- ordered Sb2S0.5SeTe1.5 (space group Cm), freestanding sheet, 2 layers thick: PET-MAD-S 1.6+D3(BJ) (machine-learned potential) cleavage energy 0.34 J/m2
- TiGePTe2 (space group R3m), freestanding sheet, 2 layers thick: PBE+D3(BJ) cleavage energy 0.59 J/m2
- ordered Sn0.75Ge0.25S2 (space group P2/m), freestanding sheet, 2 layers thick: PBE+D3(BJ) cleavage energy 0.34 J/m2
- WMoTe4 (space group Pmn21), sheet, 1 layer: DFT (LDA) (remark: doubtful: it includes the strain energy of another functional's geometry) cleavage energy 0.17 J/m2